## wurtzite gallium(III) nitride (No. 186), Fe_Ga-Ge_Ga, charge 0, spin 2, about C1 symmetry, nucleus: Ga with 4 N at 1.92 to 1.96 Å, 3.15 Å from the atom with the most spin, the higher in isotropic coupling's size of 2 such
r2SCAN on HSE06 geometries results
remark: the isotropic part lacks core polarization; in a test radical the isotropic part was over 25% off the all-electron value
Fermi contact term for ⁶⁹Ga: 12.3 MHz
axial hyperfine coupling constant b of ⁶⁹Ga (with A∥ = a + 2b): 0.84 MHz